Crystal; Space group; System; Theory; Remark; Result
wurtzite AlN; P63mc; Hf on Al's site next to Zr on Al's site, charge 0, spin 1, about Cs symmetry, nucleus: N with 3 Al at 1.89 to 1.90 Å, 1 Hf at 2.10 Å and 1 Zr at 2.79 Å, 2.79 Å from the atom with the most spin; HSE06 hybrid DFT; the ground state is unsure; "a_iso(¹⁴N) 0.51 MHz; axial part b of the ¹⁴N hyperfine interaction (A∥ = a_iso + 2b) -0.69 MHz; e²Qq/h (¹⁴N) -1.08 MHz; η 0.65; Voronoi atomic spin population ρ 0.085 electrons; local p-channel spin population (PAW-sphere projection) 0.014 electrons"
wurtzite gallium nitride; -; Pd substituting for Ga, charge +1, spin 1, about C3v symmetry, nucleus: N with 4 Ga at 1.93 to 1.95 Å, 4.92 Å from the atom with the most spin, mean of 6 alike; DD-PBE0 on HSE06 geometries; -; "a_iso(¹⁴N) 1.54 MHz; axial part b of the ¹⁴N hyperfine interaction (A∥ = a_iso + 2b) 0.62 MHz; e²Qq/h (¹⁴N) 0.11 MHz; Voronoi atomic spin population ρ 0.022 electrons"
beta-silicon nitride; P63/m; complex formed by Ti substituting for Si and B substituting for Si, charge 0, spin 1/2, about Cs symmetry, nucleus: N with 3 Si at 1.74 to 1.75 Å, 2.82 Å from the atom with the most spin, mean of 2 alike; r2SCAN on HSE06 geometries; in a test radical the isotropic part was over 25% off the all-electron value; "a_iso(¹⁴N) 7.40 MHz; axial part b of the ¹⁴N hyperfine interaction (A∥ = a_iso + 2b) 5.02 MHz"
h-boron nitride; -; complex formed by a vacant B site and a N-on-B antisite, at the measured lattice, charge +1, spin 1, about C2v symmetry, nucleus: N with 3 B at 1.42 to 1.44 Å, 2.91 Å from the atom with the most spin, mean of 2 alike; DD-PBE0 on HSE06 geometries; -; "a_iso(¹⁴N) 0.44 MHz; axial part b of the ¹⁴N hyperfine interaction (A∥ = a_iso + 2b) 0.68 MHz; e²Qq/h (¹⁴N) -0.12 MHz; Voronoi atomic spin population ρ 0.025 electrons"